DFT results

MS-B86bl predicts that Pt3In [I4/mmm] (remark: doubtful: it includes the strain energy of another functional's geometry) has a formation energy per atom of -0.28 eV per atom.

r²SCAN+D3(BJ) predicts that a nanosheet of PtS2Cl2 [C2/m] (1-layer-thick film) has a formation energy per atom of -0.50 eV per atom.